Simulation summary

AlInPSb (space group P2$_1$/m), neutral missing Al atom, 32-atom cell, μ$_i$ = μ$_i$(pure element) by r2SCAN meta-GGA -> defect formation energy 1.58 eV
Zn$_5$MgS$_3$Te$_3$ (space group P3m1), neutral missing Zn atom (site 1 of 5), 36-atom cell, μ$_i$ = μ$_i$(pure element) by r2SCAN+D3(BJ)-ATM -> defect formation energy 2.63 eV
GaZn$_3$Pt$_4$Ca$_2$ (space group P$\bar{4}$m2), neutral Ga-on-Pt antisite (site 1 of 3), 30-atom cell, μ$_i$ = μ$_i$(pure element) by N12 (remark: doubtful: it includes the strain energy of another functional's geometry) -> defect formation energy 0.83 eV
AgLaBaS$_3$ (space group P2$_1$/m), neutral S-on-Ag antisite, 24-atom cell, μ$_i$ = μ$_i$(pure element) by HSE06 hybrid DFT (remark: doubtful: it includes the strain energy of another functional's geometry) -> defect formation energy 1.60 eV
Pt$_3$MnO$_8$, neutral missing O atom (next to 3 Pt) in a sheet, 36-atom cell, μ$_i$ = μ$_i$(pure element) by HSE06 hybrid DFT (remark: not the ground state; doubtful: it includes the strain energy of another functional's geometry) -> defect formation energy 2.10 eV
Zn$_2$Ag$_{10}$Ba (space group P$\bar{1}$), neutral interstitial H atom, 26-atom cell, μ$_i$ = μ$_i$(pure element) by PET-OMat-S (machine-learned potential) -> defect formation energy 0.26 eV
CuAg$_3$Ba$_4$ (space group Pmm2), neutral missing Ba atom (next to 3 Ag and 4 Cu), 32-atom cell, μ$_i$ = μ$_i$(pure element) by PET-MAD-S 1.6 (machine-learned potential) -> defect formation energy 1.67 eV
Pb$_3$MgS$_3$Se (space group P1), neutral missing Pb atom (site 2 of 3), 32-atom cell, μ$_i$ = μ$_i$(pure element) by HSE06 hybrid DFT (remark: doubtful: it includes the strain energy of another functional's geometry) -> defect formation energy 2.72 eV
PdFe$_{15}$ (space group Pm$\bar{3}$m), neutral missing Fe atom (site 2 of 4), Fe-rich environment, 32 atoms per supercell by r2SCAN meta-GGA -> defect formation energy 1.82 eV
Ga6AlN3P4 (space group R3m), neutral N-on-P antisite (site 2 of 4), 56-atom cell, from the pure elements by DFT-LDA (remark: doubtful: it includes the strain energy of another functional's geometry) -> defect formation energy -0.25 eV
Cu$_2$TiZrSi$_4$ (space group P4mm), neutral Cu-on-Zr antisite, 32-atom cell, μ$_i$ = μ$_i$(pure element) by BLYP (remark: doubtful: it includes the strain energy of another functional's geometry) -> defect formation energy 3.14 eV
GaZrSc$_2$N (space group P4/mmm), neutral native Zr interstitial, 30-atom cell, μ$_i$ = μ$_i$(pure element) by SCAN (remark: doubtful: it includes the strain energy of another functional's geometry) -> defect formation energy 3.99 eV